Compound, Case, Method, Remark, Indium-115 quadrupolar coupling C_Q [MHz], EFG tensor asymmetry
"InGaZnO4 (amorphous, low density, 5.53 g/cm³)", "In atom (bonded to 6 O; to 5 O without the defect; 3.61 Å from the defect) at an O vacancy holding one H (charge +1; as H on metal; the missing O was bonded to 1 In, 2 Ga and 1 Zn; nearest metals Ga at 1.7 Å, In at 2.5 Å, Ga at 2.6 Å, Zn at 2.7 Å and Ga at 3.4 Å)", r2SCAN, "such values missed their lab check, which had only other elements; a learned potential made the glass", 176, 0.71